Ti4MgO8 [R-3m], +1% biaxial strain in the (0001) plane by PBEsol => density of states N(E) averaged over approximately E_F ± 0.4 eV 0.330 states/eV per atom, total energy per atom referenced to zero strain 2.170 meV atom⁻¹, mean in-plane stress (negative in compression) 3.225 GPa
PbHg4S5 [Imm2] by PBE => average electron effective mass 0.54 m_0
Ge2VPS5 [P3m1] by rVV10 => ρ_calc 3.662 g cm⁻³, nearest-neighbor distance averaged over all atoms 2.491 angstrom, cell length a 3.670 angstrom, c 15.07 angstrom, average nearest-neighbor distance at the 6-coordinate P site 2.621 angstrom
GaP [R-3m], -1% biaxial strain in the (11-20) plane by PBE+D4 => hole effective mass (harmonic mean over directions) 0.224 m_0, total energy per atom referenced to zero strain 2.254 meV atom⁻¹, mean in-plane stress (negative in compression) -1.866 GPa [measured: unstrained GaP (F-43m): hole mass 0.5 m_e (298 K)]
ordered Ga0.5Al0.5Sb [P-4m2], +2% uniaxial strain along [110] by LDA => average volume per atom 28 Å^3/atom
ordered Ta0.5Nb0.5P [Imm2], +0.75% uniaxial strain along [010] by PET-MAD-S 1.6 (machine-learned potential) => total energy per atom referenced to zero strain 0.662 meV atom⁻¹, uniaxial stress (+ tensile, − compressive) 1.761 GPa
SnSrO2 [R3m] by PBE0@PBE => calculated bandgap 3.4 eV
PbSb2O6 [R3] by r²SCAN+rVV10 => elastic stiffness constant C33 184.5 GPa, elastic stiffness constant C44 50.37 GPa, Hill-averaged Poisson ratio 0.230, v_L (polycrystal) 3.976 km/s, aggregate shear-wave velocity V_S 2.356 km/s, Debye temperature from elastic constants 319.1 K
CoLa4NaO8 [Cmmm] by PBE+U => magnetic moment 0.0 μB per atom
Tl2SnPbI6 [P4/m] by optB88-vdW => average volume per atom 47 Å^3/atom
HfNbO4 [P-4m2], at 6 GPa by PBE => cell length a 3.552 angstrom, c 5.062 angstrom, ρ_calc 8.722 g cm⁻³, nearest-neighbor distance averaged over all atoms 2.051 angstrom, minimum distance from Hf to its nearest neighbors 2.060 angstrom, longest Hf bond length in the first coordination shell 2.060 angstrom
ReSr3H7 [P63/mmc], +3% uniaxial strain along [0001], other dimensions held by PBEsol => hole effective mass (harmonic mean over directions) 2.348 m_0, total energy per atom referenced to zero strain 3.344 meV atom⁻¹, uniaxial stress (+ tensile, − compressive) 2.859 GPa
ordered Ba0.5Sr0.5TiO3 [Pm], +1.5% uniaxial strain along [010] by PBEsol (remark: doubtful: the cells may differ in a second way, such as a distortion that only some of them made, so their differences needn't come from the stated change) => average electron effective mass 0.58 m_0
Sr3Mn10O17 [R-3m] by PBE+U => average volume per atom 13 Å^3/atom
AuNi4Co2Fe [Pmm2] by PBEsol => magnetic moment 1.0 μB per atom
SnCu2Au2Sb [I4mm] by PET-OMat-S (machine-learned potential) => average volume per atom 19 Å^3/atom